Simulation summary

* the gas-phase reaction Li(Me-amd) + H2O → Li(OH) + HMe-amd, Me-amd: N,N'-dimethylacetamidinato: ωB97M(2)//PBE0-D3(BJ) (remark: not checked against measurements; the saddle lies below the separated products; the reactants first form a complex; the barrier from the reactants' complex may be much higher) ΔH‡ (298 K), one step, relative to separated reactants -65.4 kJ/mol